Sr3FeN3 [Cmcm] | r²SCAN shifted to the HSE06 gap | refractive index n (λ → ∞) 2.61 | high-frequency relative permittivity 6.83 | refractive index at a wavelength of 589 nm 2.36 | double refraction at long wavelengths 0.629 | birefringence (λ = 589 nm) 0.212 | lowest photon energy with direct absorption coefficient α_dir ≥ 1 μm⁻¹ 1.39 eV
Na6VI8 [Fm-3m] | r²SCAN+U+rVV10 shifted to the HSE06 gap | refractive index n (λ → ∞) 1.84 | high-frequency relative permittivity 3.39 | refractive index at a wavelength of 589 nm 1.88 | Abbe number 29 | lowest photon energy with direct absorption coefficient α_dir ≥ 1 μm⁻¹ 4.86 eV | calculated E_onset − Eg 0.82 eV
NiV5(PO4)6 [P1] | r²SCAN+U shifted to the HSE06 gap | refractive index n (λ → ∞) 2.20 | high-frequency relative permittivity 4.85 | refractive index at a wavelength of 589 nm 1.96 | double refraction at long wavelengths 0.632 | birefringence (λ = 589 nm) 0.392 | lowest photon energy with direct absorption coefficient α_dir ≥ 1 μm⁻¹ 0.68 eV
Li3Pm2TmSe6 [C2/m] | r²SCAN shifted to the HSE06 gap | refractive index n (λ → ∞) 2.48 | high-frequency relative permittivity 6.16 | refractive index at a wavelength of 589 nm 2.67 | double refraction at long wavelengths 0.114 | birefringence (λ = 589 nm) 0.154 | lowest photon energy with direct absorption coefficient α_dir ≥ 1 μm⁻¹ 3.32 eV
Dy3CoGaSe7 [P63] | r²SCAN shifted to the HSE06 gap | refractive index n (λ → ∞) 2.66 | high-frequency relative permittivity 7.06 | refractive index at a wavelength of 589 nm 2.88 | double refraction at long wavelengths 0.076 | birefringence (λ = 589 nm) 0.191 | lowest photon energy with direct absorption coefficient α_dir ≥ 1 μm⁻¹ 2.30 eV
Tl2LaAcSe4 [P2/m] | r²SCAN+rVV10 shifted to the HSE06 gap | refractive index n (λ → ∞) 2.63 | high-frequency relative permittivity 6.89 | refractive index at a wavelength of 589 nm 2.86 | double refraction at long wavelengths 0.003 | birefringence (λ = 589 nm) 0.004 | lowest photon energy with direct absorption coefficient α_dir ≥ 1 μm⁻¹ 2.94 eV
C40H28O2P2 [P-1] | r²SCAN+rVV10 shifted to the HSE06 gap | refractive index n (λ → ∞) 1.91 | high-frequency relative permittivity 3.66 | refractive index at a wavelength of 589 nm 2.04 | double refraction at long wavelengths 0.310 | birefringence (λ = 589 nm) 0.494 | Abbe number 6.4
Rb2CaThS4 [P2/m] | r²SCAN+rVV10 shifted to the HSE06 gap | refractive index n (λ → ∞) 2.10 | high-frequency relative permittivity 4.40 | refractive index at a wavelength of 589 nm 2.19 | double refraction at long wavelengths 0.090 | birefringence (λ = 589 nm) 0.110 | Abbe number 16
barium peroxide (BaO2) [Pnma] | r²SCAN shifted to the HSE06 gap | refractive index n (λ → ∞) 1.84 | high-frequency relative permittivity 3.39 | refractive index at a wavelength of 589 nm 1.87 | double refraction at long wavelengths 0.089 | birefringence (λ = 589 nm) 0.093 | Abbe number 43; vs expt.: BaO2 (I4/mmm): refractive index 1.85 (at 589 nm, greatest principal value)
Ba2InO3Cl [P4/nmm] | r²SCAN shifted to the HSE06 gap | refractive index n (λ → ∞) 1.92 | high-frequency relative permittivity 3.67 | refractive index at a wavelength of 589 nm 1.95 | double refraction at long wavelengths 0.003 | birefringence (λ = 589 nm) 0.002 | Abbe number 32
CaGa2Te4 [I-4] | r²SCAN+rVV10 shifted to the HSE06 gap | refractive index n (λ → ∞) 2.76 | high-frequency relative permittivity 7.64 | refractive index at a wavelength of 589 nm 3.10 | double refraction at long wavelengths 0.243 | birefringence (λ = 589 nm) 0.286 | lowest photon energy with direct absorption coefficient α_dir ≥ 1 μm⁻¹ 2.57 eV
C28H36S2 [P-1] | r²SCAN+rVV10 shifted to the HSE06 gap | refractive index n (λ → ∞) 1.84 | high-frequency relative permittivity 3.38 | refractive index at a wavelength of 589 nm 1.92 | double refraction at long wavelengths 0.435 | birefringence (λ = 589 nm) 0.561 | Abbe number 12
C13H12Cl3N3Zn [P-1] | r²SCAN+rVV10 shifted to the HSE06 gap | refractive index n (λ → ∞) 1.99 | high-frequency relative permittivity 3.95 | refractive index at a wavelength of 589 nm 2.24 | double refraction at long wavelengths 0.807 | birefringence (λ = 589 nm) 1.298 | lowest photon energy with direct absorption coefficient α_dir ≥ 1 μm⁻¹ 2.47 eV
RaSeF6 [R-3m] | r²SCAN shifted to the HSE06 gap | refractive index n (λ → ∞) 1.71 | high-frequency relative permittivity 2.92 | refractive index at a wavelength of 589 nm 1.74 | double refraction at long wavelengths 0.027 | birefringence (λ = 589 nm) 0.025 | Abbe number 34
Rb2Al2O(OH)6 [Aea2] | r²SCAN shifted to the HSE06 gap | refractive index n (λ → ∞) 1.51 | high-frequency relative permittivity 2.29 | refractive index at a wavelength of 589 nm 1.52 | double refraction at long wavelengths 0.008 | birefringence (λ = 589 nm) 0.008 | Abbe number 72
Ba3La2Cr2Ti3O15 [Cmmm] | r²SCAN+U shifted to the HSE06 gap | refractive index n (λ → ∞) 2.27 | high-frequency relative permittivity 5.14 | refractive index at a wavelength of 589 nm 2.36 | double refraction at long wavelengths 0.030 | birefringence (λ = 589 nm) 0.045 | Abbe number 17
PrDyS3 [Pnma] | r²SCAN shifted to the HSE06 gap | refractive index n (λ → ∞) 2.63 | high-frequency relative permittivity 6.91 | refractive index at a wavelength of 589 nm 2.84 | double refraction at long wavelengths 0.046 | birefringence (λ = 589 nm) 0.041 | lowest photon energy with direct absorption coefficient α_dir ≥ 1 μm⁻¹ 2.34 eV
RhSi3P3 [P21] | r²SCAN shifted to the HSE06 gap | refractive index n (λ → ∞) 3.72 | high-frequency relative permittivity 13.9 | refractive index at a wavelength of 589 nm 4.66 | double refraction at long wavelengths 0.081 | birefringence (λ = 589 nm) 0.284 | lowest photon energy with direct absorption coefficient α_dir ≥ 1 μm⁻¹ 2.09 eV
Hg2CdF8 [P-1] | r²SCAN+rVV10 shifted to the HSE06 gap | refractive index n (λ → ∞) 2.08 | high-frequency relative permittivity 4.34 | refractive index at a wavelength of 589 nm 3.95 | double refraction at long wavelengths 0.759 | birefringence (λ = 589 nm) 3.553 | lowest photon energy with direct absorption coefficient α_dir ≥ 1 μm⁻¹ 2.03 eV
Sr3SnAt2 [Immm] | r²SCAN+rVV10 shifted to the HSE06 gap | refractive index n (λ → ∞) 3.17 | high-frequency relative permittivity 10.1 | refractive index at a wavelength of 589 nm 3.10 | double refraction at long wavelengths 0.373 | birefringence (λ = 589 nm) 0.185 | lowest photon energy with direct absorption coefficient α_dir ≥ 1 μm⁻¹ 0.50 eV
Rb2IrCl4F2 [C2/m] | r²SCAN+rVV10 shifted to the HSE06 gap | refractive index n (λ → ∞) 1.81 | high-frequency relative permittivity 3.28 | refractive index at a wavelength of 589 nm 1.63 | double refraction at long wavelengths 0.136 | birefringence (λ = 589 nm) 0.371 | lowest photon energy with direct absorption coefficient α_dir ≥ 1 μm⁻¹ 1.79 eV
C8H14Cu2N6O5 [C2/c] | r²SCAN+rVV10 shifted to the HSE06 gap | refractive index n (λ → ∞) 1.72 | high-frequency relative permittivity 2.97 | refractive index at a wavelength of 589 nm 1.76 | double refraction at long wavelengths 0.392 | birefringence (λ = 589 nm) 0.452 | Abbe number 23
silver bismuth tungstate (AgBiW2O8) [I-4] | r²SCAN shifted to the HSE06 gap | refractive index n (λ → ∞) 2.21 | high-frequency relative permittivity 4.89 | refractive index at a wavelength of 589 nm 2.28 | double refraction at long wavelengths 0.071 | birefringence (λ = 589 nm) 0.085 | Abbe number 25
SrSb2B4O12 [C2/c] | r²SCAN shifted to the HSE06 gap | refractive index n (λ → ∞) 1.71 | high-frequency relative permittivity 2.91 | refractive index at a wavelength of 589 nm 1.72 | double refraction at long wavelengths 0.083 | birefringence (λ = 589 nm) 0.086 | Abbe number 59